Simulation summary

monoclinic ScCuRbCl6 (space group No. 5) by r2SCAN+rVV10 => net magnetization 0.11 Bohr magnetons per atom
tetragonal RuFe2Ta3 (space group No. 123) by r²SCAN => imaginary part of the interband dielectric function at 0.5 eV 56, imaginary part of the interband dielectric function at 0.75 eV 34, imaginary part of the interband dielectric function at 1 eV 36, imaginary part of the interband dielectric function at 1.25 eV 33, imaginary part of the interband dielectric function at 1.5 eV 28, imaginary part of the interband dielectric function at 2 eV 26
NbWMo4 (space group C2/m) by r²SCAN => calculated band gap 0.00 eV
orthorhombic SnNi2Tm6 (space group No. 71) by r²SCAN => L* 77, a* value 1, b* 4, C* (CIELAB color) 4
SrPb4Se5 (space group Immm) by r2SCAN shifted to the HSE06 gap + SOC => refractive index n along [100] at λ = 589 nm 4.83, index of refraction for b-polarized light (589 nm) 4.33, nc(589 nm) 4.84
hexagonal Al3CuRh2Hf3 (space group No. 189) by r²SCAN => imaginary part of the interband dielectric function at 0.5 eV 9.1, imaginary part of the interband dielectric function at 0.75 eV 17, imaginary part of the interband dielectric function at 1 eV 43, imaginary part of the interband dielectric function at 1.25 eV 49, imaginary part of the interband dielectric function at 1.5 eV 33, imaginary part of the interband dielectric function at 2 eV 24
monoclinic Rh5Co (space group No. 10) by r²SCAN => V/N 13.4 Å³/atom
monoclinic AlInAu3Ca (space group No. 15) by r²SCAN => optical reflectivity R at 450 nm 68 %, optical reflectivity R at 550 nm 71 %, optical reflectivity R at 633 nm 72 %, optical reflectivity R at 650 nm 72 %